r2SCAN+rVV10 predicts that a C atom (bonded to 2 O and C) of intact adsorbed CF3COOH on dried amorphous SiO2 substrate with exposed, strained silicon sites and 1.4 × 10¹⁴ free OH groups per cm² (adsorbed at an areal density of 0.69/nm²) (remark: one small patch, and a learned potential made the glass; the surface is metastable, as it has a lower form; at best metastable, as a reacted form is lower) has a shortest bond length C-O of 1.24 Å, a longest bond length C-O of 1.27 Å, a bond length C-C of 1.54 Å and a height above the adsorbate-free surface's top heavy atom of 0.4 Å.
r2SCAN+rVV10 predicts that a C atom (in C2H3O2; bonded to 2 O and C) of reacted acetic acid (split into C2H3O2 (on Hf) and H (on O)) on hydroxylated monoclinic HfO2(001) surface (7.6 bridging OH/nm²) (adsorbed at an areal density of 0.95/nm²) (remark: other products may be lower) has a shortest bond length C-O of 1.25 Å, a longest bond length C-O of 1.28 Å, a bond length C-C of 1.50 Å and a height above the adsorbate-free surface's top heavy atom of 1.8 Å.
r2SCAN+rVV10 gives a C atom (bonded to 2 O and C, and to Si of the surface) of intact adsorbed acetic acid on pristine p(2×2)-reconstructed Si(100) with buckled dimers (adsorbed at an areal density of 0.85/nm²) a shortest bond length C-O of 1.39 Å, a longest bond length C-O of 1.44 Å, a bond length C-C of 1.50 Å, a bond length C-Si (to the surface) of 2.03 Å and a height above the adsorbate-free surface's top heavy atom of 1.5 Å.